First-principles data

ordered MnS₀.₅Te₀.₅ in R3m, rhombohedral, shear strain of +2.25% between the [0001] and [11-20] directions by PW91 => magnetization M 2.41 μ_B/atom
Co₂Ag₃Cu in P2/m, monoclinic, external pressure of 1.5 GPa by DFT (PBE) => calculated band gap E_g 0.00 eV
Cd₄SSeTe₂ in P3m1, trigonal by Stillinger-Weber (force field) => mean atomic volume 29.9 Å³ per atom
ordered Cd₀.₅Hg₀.₅S in P-4m2, tetragonal by DFT (PBEsol) => lattice constant a 4.151 Å, c 5.841 Å, density ρ 6.223 g cm⁻³, mean distance to the closest neighbouring atom 2.532 Å
2H-WTe2 in P63/mmc by rVV10 => mean atomic volume 26.6 Å³ per atom
Nd2CuS4 in I4/mmm by PET-OMat-S (machine-learned potential) => mean atomic volume 21.4 Å³ per atom
BaSrZrHfO6 in F-43m by DFT (r2SCAN) => electron effective mass 0.51 m0
Mg₂CdHg₂Te₅ in I-4m2, tetragonal by PET-MAD-S 1.6 (machine-learned potential) => mean atomic volume 34.7 Å³ per atom
ordered NiSi₀.₂₅Ge₀.₇₅ in Pm, monoclinic by PET-OMat-S (machine-learned potential) => mean atomic volume 13.3 Å³ per atom
Pb₂ZrGeO₆ in Amm2, orthorhombic, (100) in-plane biaxial strain of -2.4% by hybrid DFT (HSE06) => calculated smallest valence-to-conduction band gap at the same k-point 3.419 eV
Fe3Co2Ni in P4/mmm by DFT-LDA => mean atomic volume 10.6 Å³ per atom
In₂AlN₃ in P3m1, trigonal, (0001) in-plane biaxial strain of +2% by AM05 => hole effective mass m_h* harmonically averaged over directions 0.222 m0
GeS, sheet, on the lattice of GeSe by HSE06@PBE => electron affinity 3.28 eV
AgBi₃ in Cmmm, orthorhombic by TPSS => DOS near E_F (about ±0.2 eV) 0.548 states/eV per atom, average Fermi velocity 7.814 10⁵ m/s
SbAsV₂O₈ in P1, triclinic by DFT-LDA => E_f -2.17 eV per atom
In2GaAl3N6 in Cm by PBE+D3 => calculated smallest valence-to-conduction band gap at the same k-point 1.540 eV